Calculated properties

At the DFT-PBEsol level, NaH2I (Pmmn) shows an energy of formation of -0.69 eV/atom. According to WC, hexagonal diamond Sn (P63/mmc) (-1% biaxial strain in the (0001) plane) has a density of states within about 0.2 eV of the Fermi level of 0.042 states/eV per atom, an energy relative to the unstrained cell of 2.223 meV/atom and a mean in-plane stress, positive in tension of -0.975 GPa. At the DFT (r2SCAN) level, GaIr3YGd (R3m) shows an elastic constant C13 of 122.2 GPa, an elastic constant C33 of 277.0 GPa, an elastic constant C44 of 40.69 GPa, a largest spin moment on one atom of 7.107 μB, a Poisson's ratio (Hill average) of 0.334 and a longitudinal speed of sound in a polycrystal of 4.338 km/s. According to WC, MgSiAsP (I212121) has an energy of mixing from MgSiP2 and MgSiAs2 in the I-42d structure of 4.097 meV/atom. According to revTPSS, TiMgN2 (R-3m) (at a pressure of 4.5 GPa) has a volume of 9.7 Å³/atom. According to optB88-vdW, TiPt2S3Se3 (P3m1) (-4.5% biaxial strain in the (0001) plane, other dimensions held) has a density of states within about 0.2 eV of the Fermi level of 0.146 states/eV per atom, an energy relative to the unstrained cell of 52.72 meV/atom and a mean in-plane stress, positive in tension of -9.489 GPa. At the PET-OMat-S (machine-learned potential) level, Tl2Al2SSe3 (P3m1) shows a volume of 23.6 Å³/atom. At the DFT-PBEsol level, PdIrSr2N2 (Pmmm) shows a density of states within about 0.2 eV of the Fermi level of 0.356 states/eV per atom, a shear modulus (Hill average) of 51.77 GPa, a Young's modulus (Hill average) of 134.0 GPa, a Drude plasma energy (mean over directions) of 4.787 eV, a resistivity times mean free path, ρλ (mean over directions) of 15.16 10⁻¹⁶ Ω m² and a Poisson's ratio (Hill average) of 0.294.